When TiRuP [P-62m] is calculated with r²SCAN, the volume is 14 Å³ per atom.